Within HSE, the H–Y complex (H_i–Y_Hf) in monoclinic hafnium oxide (μ_tot(q = 0) = 0 μB, μ_tot(q = -1) = 1 μB) (remark: one charge is never the lowest (negative U)) is found to have a (−1/0) CTL above the VBM of 5.59 eV and a (−1/0) CTL below the CBM of 0.13 eV.

Within DD-r2SCAN, the H–Si complex (H_i–Si_Al) in alpha-alumina (total magnetic moment 1 μB for q = -1 and 0 μB for q = -2, metastable configuration at q = -2) is found to have a (−2/−1) CTL above the VBM of 8.47 eV and a (−2/−1) CTL below the CBM of 1.68 eV.

Cl at the Se position (Cl_Se) in Zn4SeS3 (P-43m) (ordered alloy) was studied in DD-RSH-CAM + a hydrogenic model with r2SCAN's band mass (remark: this method missed its lab check), where its (0/+1) CTL above the VBM equals 3.67 eV and its (0/+1) CTL below the CBM equals 0.03 eV.

Within DD-RSH-CAM, interstitial Si in MgZnSe2 (P-4m2) (an ordered alloy) (remark: a lower state may be missing; a charge may not be stable; this method missed its lab check) is found to have a (+1/+2) CTL above the VBM of 2.09 eV, a (+1/+2) CTL below the CBM of 1.66 eV, a (0/+1) CTL above the VBM of 2.09 eV and a (0/+1) CTL below the CBM of 1.66 eV.

A defect pair of a Si-site vacancy and vanadium at the Si position in 4H-silicon carbide (on a hexagonal Si lattice site and a quasi-cubic Si lattice site, respectively, total spin moment 2 μB in the -1 charge state and 1 μB in the -2 charge state) was studied in r²SCAN (remark: the spin is unsure; this method missed its lab check), where its (−2/−1) CTL above the VBM equals 1.94 eV and its (−2/−1) CTL below the CBM equals 0.66 eV.

Within HSE, La at the Ca position (La_Ca) in alpha-calcium fluoride (total magnetic moment 1 μB for q = 0 and 0 μB for q = -1, metastable configuration at q = -1) is found to have a (−1/0) CTL above the VBM of 9.43 eV and a (−1/0) CTL below the CBM of 0.02 eV.

Within r2SCAN with HSE06 band edges, S at the O position (S_O) in rhombohedral barium titanate (remark: the host's gap is unsure) is found to have a (+2/+4) CTL above the VBM of 1.32 eV, a (+2/+4) CTL below the CBM of 2.64 eV, a (0/+2) CTL above the VBM of 1.40 eV and a (0/+2) CTL below the CBM of 2.56 eV.

Gd at the Pb position (Gd_Pb) in rock-salt lead sulfide was studied in r2SCAN+rVV10 with HSE06 band edges + a hydrogenic model with r2SCAN's band mass (remark: spin-orbit coupling matters here, and is left out; this method missed its lab check; 4f levels left out), where its (0/+1) CTL above the VBM equals 0.80 eV and its (0/+1) CTL below the CBM equals 0.00 eV.

Ni at the Zr position (Ni_Zr) in baddeleyite (zirconia) (total magnetic moment 2 μB for q = +2 and 1 μB for q = +1, metastable configuration at q = +2) was studied in HISS (remark: the same atoms are lower as another defect; the host itself traps this carrier about as well; this method missed its lab check), where its (+1/+2) CTL above the VBM equals 0.78 eV and its (+1/+2) CTL below the CBM equals 5.36 eV.

Within DD-r2SCAN, the vacancy–S complex (V_Ga–S_O) in beta-gallium oxide (C2/m) (with the Ga site 4-coordinated by O (⟨d⟩ = 1.84 Å) and the O site 3-coordinated by Ga (⟨d⟩ = 1.87 Å), net spin moment 0 μ_B at q = +1, 1 μ_B at q = 0) (remark: one charge is never the lowest (negative U); the same atoms are lower as another defect; it has rearranged away from the named sites) is found to have a (0/+1) CTL above the VBM of 4.39 eV and a (0/+1) CTL below the CBM of 1.15 eV.

Within HISS, the Ni–Sn complex (Ni_i–Sn_Si) in diamond cubic silicon (Fd-3m) (μ_tot(q = +1) = 1 μB, μ_tot(q = 0) = 0 μB) (remark: the pair isn't bound at some charges; this method missed its lab check) is found to have a (0/+1) CTL above the VBM of 0.40 eV and a (0/+1) CTL below the CBM of 1.02 eV.

amorphous In2O3 with one added Rh atom (mean over the most stable site of each cell) was studied in DD-PBE0 on r2SCAN geometries (remark: not checked against measurements; a learned potential made the glass; charge or spin leaves the guest in some cells; an electronic state is unsure; a charge between them is left out, as it didn't stay on the guest), where its (−1/+3) CTL above the VBM equals 2.50 eV.

Within DD-RSH-CAM, N at the P position (N_P) in InAlP2 (P-4m2) is found to have a (−1/0) CTL above the VBM of 2.24 eV and a (−1/0) CTL below the CBM of 0.13 eV.

amorphous Zr2Al2O7 with one added Ir atom (mean over the most stable site of each cell) was studied in PBEsol on r2SCAN geometries (remark: not checked against measurements; a learned potential made the glass), where its (+1/+3) CTL above the VBM equals 1.24 eV and its (−1/+1) CTL above the VBM equals 2.66 eV.

Within r2SCAN with HSE06 band edges, an Ar interstitial defect (Ar_i) in MgZnO2 (Pmc2_1) (ordered alloy) (remark: the carriers may be the host's own; a lower state may be missing; the guest may have taken a host atom's site; an unsure finite-size correction; the host's gap may be too narrow; the carriers probably lie mostly on the host's atoms) is found to have a (0/+2) CTL above the VBM of 1.26 eV and a (0/+2) CTL below the CBM of 2.61 eV.

Within DD-r2SCAN, Pd at the Al position (Pd_Al) in 2H-aluminum nitride (μ_tot(q = +2) = 1 μB, μ_tot(q = +1) = 2 μB) is found to have a (+1/+2) CTL above the VBM of 0.54 eV and a (+1/+2) CTL below the CBM of 6.11 eV.

Within r2SCAN with HSE06 band edges, an Ar interstitial defect (Ar_i) in Al7BN8 (Cm) (ordered alloy) (remark: the carriers may be the host's own; a lower state may be missing; the guest may have taken a host atom's site; a charge may not be stable; an unsure finite-size correction; the host's gap may be too narrow) is found to have a (+3/+4) CTL above the VBM of 0.11 eV and a (+3/+4) CTL below the CBM of 4.98 eV.

A W interstitial defect (W_i) in Mg3CdTe4 (P-43m) (ordered alloy) was studied in DD-RSH-CAM (remark: a lower state may be missing; spin-orbit coupling matters here, and is left out; less sure for a partly filled d or f shell; this method missed its lab check), where its (+2/+3) CTL above the VBM equals 0.98 eV and its (+2/+3) CTL below the CBM equals 2.38 eV.

an interstitial Y in organosilicate glass (SiCOH) with CH2 making up a quarter of the inter-silicon bridges (mean over the most stable site of each cell) was studied in HSE06 on r2SCAN geometries (remark: not checked against measurements; the glass is a bond-switching model), where its (+1/+3) CTL above the VBM equals 1.85 eV and its (0/+1) CTL above the VBM equals 4.87 eV.

Within r²SCAN, amorphous Zr2Al2O7 with one added Ge atom (mean over the most stable site of each cell) (remark: not checked against measurements; a learned potential made the glass) is found to have a (+2/+4) CTL above the VBM of 2.04 eV and a (0/+2) CTL above the VBM of 3.10 eV.

an adatom of Ti on free-standing monolayer 2H-MoTe2 was studied in HSE (remark: the same atoms are lower as another defect; a charge is only barely stable; such values missed their lab check), where its (+1/+2) CTL above the VBM equals 0.11 eV, its (+1/+2) CTL below the CBM equals 1.46 eV and its ε(+2/+1) vs. vacuum equals -5.11 eV.

Interstitial W in rutile MgF2 (P42/mnm) was studied in r2SCAN with HSE06 band edges (remark: a lower state may be missing; spin-orbit coupling matters here, and is left out; less sure for a partly filled d or f shell; an unsure finite-size correction; the host's gap may be too narrow), where its (+3/+4) CTL above the VBM equals 2.31 eV and its (+3/+4) CTL below the CBM equals 7.16 eV.

Within HSE, the O–H complex (O_i–H_i) in bixbyite indium oxide (total magnetic moment 0 μB for q = +1 and 1 μB for q = 0, metastable configuration at q = +1) (remark: one charge is never the lowest (negative U)) is found to have a (0/+1) CTL above the VBM of 1.77 eV and a (0/+1) CTL below the CBM of 0.84 eV.

Ni at the Ga position (Ni_Ga) in GaAl3P4 (P-43m) (ordered alloy) was studied in HSE (remark: less sure for a partly filled d or f shell; a charge may not be stable; this method missed its lab check), where its (−2/−1) CTL above the VBM equals 2.01 eV and its (−2/−1) CTL below the CBM equals 0.30 eV.

Within r2SCAN+rVV10, a pair of C-on-S defects facing each other across a suspended 2H-WS2 monolayer (remark: such values missed their lab check) is found to have a (−2/−1) CTL above the VBM of 2.04 eV, a (−2/−1) CTL below the CBM of -0.07 eV and an ε(-1/-2) vs. vacuum of -3.91 eV.

Within r²SCAN, the H–O complex (H_i–O_N) in alpha-gallium nitride (total magnetic moment 0 μB for q = +2 and 1 μB for q = +1, metastable configuration at q = +2) (remark: one charge is never the lowest (negative U); the pair isn't bound at some charges; this method missed its lab check) is found to have a (+1/+2) CTL above the VBM of 2.24 eV and a (+1/+2) CTL below the CBM of 0.12 eV.

Within HSE, Ru at the Zr position (Ru_Zr) in zircon-type ZrSiO4 (remark: less sure for a partly filled d or f shell; the host's gap may be too narrow) is found to have a (+1/+2) CTL above the VBM of 0.38 eV, a (+1/+2) CTL below the CBM of 6.08 eV, a (0/+1) CTL above the VBM of 1.35 eV, a (0/+1) CTL below the CBM of 5.10 eV, a (−1/0) CTL above the VBM of 2.76 eV and a (−1/0) CTL below the CBM of 3.70 eV.

Na incorporated on the Sc sublattice in ScAl7N8 (Cm) (ordered phase of the alloy) was studied in DD-RSH-CAM, where its (+1/+4) CTL above the VBM equals 0.85 eV, its (+1/+4) CTL below the CBM equals 5.16 eV, its (0/+1) CTL above the VBM equals 1.74 eV, its (0/+1) CTL below the CBM equals 4.26 eV, its (−1/0) CTL above the VBM equals 2.25 eV and its (−1/0) CTL below the CBM equals 3.76 eV.

A B interstitial defect (B_i) in Al4Sb3As (P-43m) (ordered alloy) was studied in HSE (remark: a lower state may be missing; spin-orbit coupling matters here, and is left out; a charge may not be stable; this method missed its lab check), where its (0/+1) CTL above the VBM equals 1.00 eV, its (0/+1) CTL below the CBM equals 0.42 eV, its (−1/0) CTL above the VBM equals 1.01 eV and its (−1/0) CTL below the CBM equals 0.41 eV.

Within DD-RSH-CAM, interstitial F in GaAlSb2 (P-4m2) (an ordered alloy) (remark: a charge may not be stable; a lower state may be missing; spin-orbit coupling matters here, and is left out; this method missed its lab check) is found to have a (−1/+1) CTL above the VBM of 0.10 eV and a (−1/+1) CTL below the CBM of 1.06 eV.

Fe on Pt's site in free-standing monolayer 1T-PtS2 was studied in HSE (remark: such values missed their lab check), where its (−1/0) CTL above the VBM equals 1.45 eV, its (−1/0) CTL below the CBM equals 1.24 eV and its ε(0/-1) vs. vacuum equals -5.56 eV.

Within r²SCAN, C on Si's site next to Ge on Si's site in α-quartz SiO2 (P3221) (net spin 1 μB at charge -1 and 0 μB at charge -2) (remark: one charge is never the lowest (negative U); the same atoms are lower as another defect; this method missed its lab check) is found to have a (−2/−1) CTL above the VBM of 5.38 eV and a (−2/−1) CTL below the CBM of 1.23 eV.